r2SCAN+U gives CeH2CP2O6 (C2/m, #12) (at T = 300 K) a lattice thermal conductivity (kL) of 4.3 W/(m K), a phonon thermal conductivity of the isotopically pure crystal of 4.3 W/(m K), a phonon thermal conductivity for a grain size of 100 nm of 3.0 W/(m K), a lattice thermal diffusivity of 2.2 mm²/s, a volumetric specific heat at constant volume of 2.01 MJ/(m³ K) and a heat-capacity-weighted anharmonic linewidth (% of frequency) of 2.3.

r2SCAN gives BiScIrO6 (P-31c, #163) (at T = 300 K) a lattice thermal conductivity (kL) of 2.3 W/(m K), a phonon thermal conductivity of the isotopically pure crystal of 2.4 W/(m K), a phonon thermal conductivity for a grain size of 100 nm of 2.0 W/(m K), a lattice thermal diffusivity of 0.94 mm²/s, a volumetric specific heat at constant volume of 2.49 MJ/(m³ K) and a heat-capacity-weighted anharmonic linewidth (% of frequency) of 2.4.

r2SCAN+U predicts that MgCrF4 (C2/c, #15) (at T = 600 K) has a lattice thermal conductivity (kL) of 2.4 W/(m K), a phonon thermal conductivity of the isotopically pure crystal of 2.4 W/(m K), a phonon thermal conductivity for a grain size of 100 nm of 2.2 W/(m K), a lattice thermal diffusivity of 0.73 mm²/s, a volumetric specific heat at constant volume of 3.33 MJ/(m³ K) and a heat-capacity-weighted anharmonic linewidth (% of frequency) of 6.0.

r2SCAN gives Dy3GaO6 (Cmc21, #36) (at T = 600 K) a phonon thermal conductivity along the a axis of 2.9 W/(m K), a κL,b of 2.5 W/(m K) and a lattice part of the thermal conductivity along c of 3.6 W/(m K).

r2SCAN predicts that BaPr2CuO5 (P4/mbm, #127) (at T = 600 K) has a lattice thermal conductivity (kL) of 2.0 W/(m K), a phonon thermal conductivity of the isotopically pure crystal of 2.0 W/(m K), a phonon thermal conductivity for a grain size of 100 nm of 1.8 W/(m K), a lattice thermal diffusivity of 0.74 mm²/s, a volumetric specific heat at constant volume of 2.66 MJ/(m³ K) and a heat-capacity-weighted anharmonic linewidth (% of frequency) of 6.2.

r2SCAN+rVV10 gives HgZn3Te4 (Pmn21, #31) (at T = 300 K) a lattice thermal conductivity (kL) of 2.4 W/(m K), a phonon thermal conductivity of the isotopically pure crystal of 2.4 W/(m K), a phonon thermal conductivity for a grain size of 100 nm of 1.4 W/(m K), a lattice thermal diffusivity of 1.8 mm²/s, a volumetric specific heat at constant volume of 1.36 MJ/(m³ K) and a heat-capacity-weighted anharmonic linewidth (% of frequency) of 1.6.

r2SCAN gives V5S8 (C2/m, #12) (at T = 300 K) a phonon thermal conductivity along the a axis of 5.2 W/(m K), a κL,b of 7.4 W/(m K) and a lattice part of the thermal conductivity along c of 6.2 W/(m K).

r2SCAN+U predicts that AgMn3O8 (C2/m, #12) (at T = 300 K) has a phonon thermal conductivity along the a axis of 4.3 W/(m K), a κL,b of 5.2 W/(m K) and a lattice part of the thermal conductivity along c of 3.3 W/(m K).

r2SCAN gives MgGa2GeN4 (I-42m, #121) (at T = 300 K) a lattice thermal conductivity (kL) of 89 W/(m K), a phonon thermal conductivity of the isotopically pure crystal of 97 W/(m K), a phonon thermal conductivity for a grain size of 100 nm of 26 W/(m K), a lattice thermal diffusivity of 36 mm²/s, a volumetric specific heat at constant volume of 2.49 MJ/(m³ K) and a heat-capacity-weighted anharmonic linewidth (% of frequency) of 0.41.

r2SCAN gives α-CdCrO4 (at T = 300 K) a phonon thermal conductivity along the a axis of 5.2 W/(m K), a κL,b of 2.7 W/(m K) and a lattice part of the thermal conductivity along c of 3.4 W/(m K).

r2SCAN gives Sr6HoSc(BO3)6 (R-3) (at 300 K) a lattice thermal conductivity (kL) of 1.6 W/(m K), a phonon thermal conductivity of the isotopically pure crystal of 1.6 W/(m K), a phonon thermal conductivity for a grain size of 100 nm of 1.4 W/(m K), a lattice thermal diffusivity of 0.72 mm²/s, a volumetric specific heat at constant volume of 2.26 MJ/(m³ K) and a heat-capacity-weighted anharmonic linewidth (% of frequency) of 3.2.

r2SCAN predicts that PrY3S6 (P21/m, #11) (at T = 600 K) has a lattice thermal conductivity (kL) of 1.8 W/(m K), a phonon thermal conductivity of the isotopically pure crystal of 1.8 W/(m K), a phonon thermal conductivity for a grain size of 100 nm of 1.5 W/(m K), a lattice thermal diffusivity of 1.1 mm²/s, a volumetric specific heat at constant volume of 1.70 MJ/(m³ K) and a heat-capacity-weighted anharmonic linewidth (% of frequency) of 3.4.

r2SCAN gives Hf2TiNi2Rh2As4 (Pm) (at 300 K) (remark: metallic, and in good metals electrons carry most of the heat; the lattice part leaves out scattering by electrons, so may be too high) a phonon thermal conductivity along the a axis of 3.3 W/(m K), a κL,b of 4.4 W/(m K) and a lattice part of the thermal conductivity along c of 4.1 W/(m K).

r2SCAN+U gives InGeWO6 (P42nm, #102) (at T = 300 K) a lattice thermal conductivity (kL) of 15 W/(m K), a phonon thermal conductivity of the isotopically pure crystal of 15 W/(m K), a phonon thermal conductivity for a grain size of 100 nm of 8.7 W/(m K), a lattice thermal diffusivity of 5.4 mm²/s, a volumetric specific heat at constant volume of 2.76 MJ/(m³ K) and a heat-capacity-weighted anharmonic linewidth (% of frequency) of 1.4.

r2SCAN predicts that RbFe2S3 (Cmcm, #63) (at T = 600 K) has a phonon thermal conductivity along the a axis of 0.33 W/(m K), a κL,b of 0.23 W/(m K) and a lattice part of the thermal conductivity along c of 1.7 W/(m K).

r2SCAN predicts that LaSeF (P63/mmc) (at 300 K) has a phonon thermal conductivity along the a axis of 5.3 W/(m K), a κL,b of 5.3 W/(m K) and a lattice part of the thermal conductivity along c of 4.9 W/(m K).